compound  symmetry  functional  result
TaCo4Al3  P4/mmm  r2SCAN  D_calc 8.688 g/cm3; avg. NN distance rNN 2.462 Å; lattice constant a 2.791 Å; lattice parameter c 12.21 Å; mean distance d_avg of the 8 nearest atoms from the Ta site 2.672 Å
RuWPtAl  F-43m  PBEsol  D_calc 14.43 g/cm3; avg. NN distance rNN 2.666 Å; lattice constant a 6.157 Å; mean distance d_avg of the 8 nearest atoms from the W site 2.666 Å